DFT results

Calculations on antisite Li on the Nb sublattice (Li(Nb)) in ilmenite-type LN in R-3 (in the growth limit that most favours this defect) with r2SCAN with HSE06 band edges (remark: further charges may be stable) yield a formation energy with Fermi level at valence band top (charge -2) of 10.87 eV, a formation energy with Fermi level at valence band top (charge -3) of 12.97 eV and a formation energy with Fermi level at valence band top (charge -4) of 15.08 eV. With r2SCAN+U+rVV10, we obtain for MoS2Cl3 in P21/c an electron mass (at 5° from a) of 1.2 m_e, an electron mass (at 5° from the normal to the ab plane) of 4.3 m_e and an electron mass (along b) of 5.2 m_e. Calculations on BaCaAu2 in P4/mmm with r2SCAN yield a field gradient Vzz (Au) of -4.60 ×10²¹ V/m², a field gradient's asymmetry (Au) of 0.00, a quadrupole coupling size (Au) of 60.8 MHz and a highest NQR line (Au) of 30.4 MHz. With r2SCAN+rVV10, we obtain for niobium arsenide (001) (I41md) on dimolybdenum carbide (111) (Pbcn) (remark: the work of separation and contact potential missed their lab checks) a work of separation of 2.84 J/m² and a contact potential of 0.51 eV.